## GeSb3Te6 (space group #11), 121Sb Mössbauer parameters
r2SCAN+rVV10 results
average isomer shift relative to InSb: -5.29 mm/s

## Ba2CaAl2Sb4 (space group C2/m), 121Sb Mössbauer spectrum
r2SCAN+rVV10 results
average isomer shift relative to InSb: 0.89 mm/s

## Ba3GaSb3 (space group #64), 121Sb Mössbauer parameters
r2SCAN+rVV10 results
average isomer shift relative to InSb: 0.77 mm/s

## La2Ni3IrSb4 (space group P-4m2), 121Sb Mössbauer spectrum
r2SCAN results
average isomer shift relative to InSb: 1.29 mm/s

## LaSnSb2 (space group #129), 121Sb Mössbauer parameters
r2SCAN+rVV10 results
average isomer shift relative to InSb: -0.97 mm/s

## Ca3Al2Sb4 (space group #15), 121Sb Mössbauer parameters
r2SCAN+rVV10 results
average isomer shift relative to InSb: 1.23 mm/s

## Ba2Cu3AgSb4 (space group #115), 121Sb Mössbauer parameters
r2SCAN+rVV10 results
average isomer shift relative to InSb: 0.13 mm/s

## Sr2Ag4BiSb3 (space group #115), 121Sb Mössbauer parameters
r2SCAN+rVV10 results
average isomer shift relative to InSb: 0.33 mm/s

## La3ZrSb5 (space group #193), 121Sb Mössbauer parameters
r2SCAN+rVV10 results
average isomer shift relative to InSb: 0.32 mm/s

## SrMgSb2 (space group I4/mmm), 121Sb Mössbauer spectrum
r2SCAN+rVV10 results
average isomer shift relative to InSb: -0.13 mm/s

## Sr2Pt4ZnSb3 (space group P-4m2), 121Sb Mössbauer spectrum
r2SCAN results
average isomer shift relative to InSb: 1.67 mm/s

## antimony oxysulfide (Sb2OS2) (space group #129), 121Sb Mössbauer parameters
r2SCAN+rVV10 results
average isomer shift relative to InSb: -7.34 mm/s

## La2Ni4PtSb3 (space group #115), 121Sb Mössbauer parameters
r2SCAN results
average isomer shift relative to InSb: 1.94 mm/s

## Ca2Cu4GeSb3 (space group #115), 121Sb Mössbauer parameters
r2SCAN results
average isomer shift relative to InSb: 1.38 mm/s

## FeRuSb6 (space group #12), 121Sb Mössbauer parameters
r2SCAN+rVV10 results
average isomer shift relative to InSb: -0.61 mm/s

## SrPd2Sb2 (space group P4/nmm), 121Sb Mössbauer spectrum
r2SCAN results
average isomer shift relative to InSb: 0.25 mm/s

## LaPt2Sb2 (space group #11), 121Sb Mössbauer parameters
r2SCAN results
average isomer shift relative to InSb: 0.83 mm/s

## NiRhSb6 (space group #12), 121Sb Mössbauer parameters
r2SCAN+rVV10 results
average isomer shift relative to InSb: -1.01 mm/s

## Zr2V6Sb9 (space group #129), 121Sb Mössbauer parameters
r2SCAN results
average isomer shift relative to InSb: 0.11 mm/s

## La2Ir4AuSb3 (space group P-4m2), 121Sb Mössbauer spectrum
r2SCAN results
average isomer shift relative to InSb: 2.38 mm/s

## Ba2SrAl2Sb4 (space group #12), 121Sb Mössbauer parameters
r2SCAN+rVV10 results
average isomer shift relative to InSb: 0.81 mm/s

## Ca5In2Sb6 (space group #55), 121Sb Mössbauer parameters
r2SCAN+rVV10 results
average isomer shift relative to InSb: 0.57 mm/s

## Ba2MgPt3Sb4 (space group P-4m2), 121Sb Mössbauer spectrum
r2SCAN+rVV10 results
average isomer shift relative to InSb: 0.49 mm/s

## Ba10Bi7Sb3O30 (space group #2), 121Sb Mössbauer parameters
r2SCAN results
average isomer shift relative to InSb: 7.37 mm/s